formula  space group  system  experimental value  functional  remark  EA [eV]
monoclinic LiYO2  P21/c  (010) surface, 9.1 Å film  -  DFT-PBE  -  1.57
monoclinic ZrO$_{2}$  P2$_{1}$/c  (010)-oriented surface, slab thickness = 5.2 Å  ZrO2 (phase not stated): electron affinity = 2.07 eV  DFT-PBE  -  1.66
HgCdTe$_{2}$  P3m1  (11$\bar{2}$0)-oriented surface, slab thickness = 4.6 Å  -  DFT-r2SCAN  -  3.38
SnNa$_{4}$S$_{4}$  P$\bar{4}$2$_{1}$c  (001)-oriented surface, slab thickness = 3.5 Å  -  DFT-PBE  -  3.49
ZnS  P4$_{2}$/mnm  (001)-oriented surface, slab thickness = 11.4 Å  ZnS (cubic, F-43m): electron affinity = 3.9 eV (298 K)  DFT-r2SCAN  -  3.34
Cd$_{3}$S$_{2}$Se  P3m1  (11$\bar{2}$0)-oriented surface, slab thickness = 8.5 Å  -  DFT-PBE  -  4.35
SrH$_{2}$  -  (111) surface slab, thickness t ≈ 10 Å  -  DFT-HSE06  -  2.17
rock-salt PbS  -  (110)-oriented surface, slab thickness = 12.5 Å  PbS (Fm-3m): electron affinity = 4.6 eV (300 K)  DFT-PBE  -  3.33
In$_{3}$P$_{2}$Sb  Imm2  (100)-oriented surface, slab thickness = 8.6 Å  -  DFT-PBE  -  3.86
1T-HfSe2  P-3m1  sheet, 1 layer  -  DFT (LDA)  -  5.25
PdFeSi$_{2}$  P2$_{1}$  (001)-oriented surface, slab thickness = 4.7 Å  -  DFT-PBE  doubtful  4.56
zinc-blende GaN  -  (110)-oriented surface, slab thickness = 9.5 Å  GaN (wurtzite, P63mc): electron affinity = 4.1 eV (298 K)  DFT-PBE  -  3.97
Sr2ScVO6  I4/m  (100) surface, 8.3 Å film  -  DFT-PBEsol  -  4.45
GaCaN  P4/nmm  (100)-oriented surface, slab thickness = 3.5 Å  -  DFT-PBEsol  -  2.24
CuPt-ordered GaInSb$_{2}$  -  (11$\bar{2}$0)-oriented surface, slab thickness = 8.9 Å  -  DFT-PBEsol  -  3.76
LaH3  Fm-3m  (110) surface, 11.8 Å film  -  DFT (LDA)  -  2.22